tetragonal Ca2Ni2O5 [P4/mmm, tetragonal] was studied in MACE-MPA-0 (machine-learned potential), where its lowest optical phonon at the zone centre (negative if imaginary) equals -76.03 cm⁻¹.

Within PET-OMat-S (machine-learned potential), orthorhombic NiAu2Cu5 [Pmmm, orthorhombic] is found to have a lowest optical phonon at the zone centre (negative if imaginary) of 67.30 cm⁻¹.